Simulation summary

DFT (r2SCAN) run on Au1 Ni1 Ti2 (#99), -2.4% (100) biaxial strain finished: V/N = 14.8 Å³/atom
PBEsol+SOC run on Au1 Zn5 (#189), -1.5% (0001) biaxial strain finished: electronic DOS in a window of about ±0.2 eV centered on the Fermi energy = 0.214 states/eV per atom
SevenNet-l3i5 (machine-learned potential) run on LaFe2Si2 (I4/mmm) finished: min. optical phonon freq. at Γ (imag. as negative) = 120.7 cm-1
DFT (r2SCAN) run on Al1 Ga3 Ge1 O8 (#8) finished: hole effective mass (harmonic mean over directions) = 3.186 m₀, frequency of the highest optical mode at Γ in the computed cell = 832.2 cm-1, alloy formation enthalpy from the C2/m parent compounds Ga4GeO8 and Al4GeO8 = -0.987 meV per atom
hybrid DFT (HSE06) run on Ge5 Sn1 (#156) finished: theoretical E_g = 0.00 eV
DFT (PBEsol) run on Lu2Ru3Pt (R-3m), on the lattice of La2Ru3Pt finished: mean nearest-neighbour (NN) spacing = 2.821 Å, Lu-site bond length averaged over the 16 nearest neighbours = 3.203 Å
DFT (r2SCAN) run on Mo4 Nb3 W2 (#164) finished: V/N = 16.4 Å³/atom
vdW-DF2 run on Ga1 Lu3 N1 (#221), at the lattice parameters of Sc3GaN finished: electronic DOS in a window of about ±0.2 eV centered on the Fermi energy = 0.322 states/eV per atom
r2SCAN+rVV10 run on CoZnSn2O6 (R3) finished: total magnetic moment per atom = 0.30 Bohr magnetons per atom
MACE-MPA-0 (machine-learned potential) run on Hg2 Mg2 Se3 Te1 (#160), -1% (11-20) biaxial strain finished: strain energy per atom = 1.265 meV per atom, average of the two in-plane principal stresses (tension taken as positive) = -0.658 GPa
r2SCANh run on O4 Rb3 V1 (#121), at the lattice parameters of K3VO4 finished: theoretical E_g = 4.92 eV
PET-OMAD-S (machine-learned potential) run on Ga2 Mg6 N1 (#225) finished: min. optical phonon freq. at Γ (imag. as negative) = 79.31 cm-1